{"formula": "Fe5MgAs6", "sg": "P21/m", "xc": "DFT (r2SCAN)", "formation energy per atom [eV atom⁻¹]": -0.08}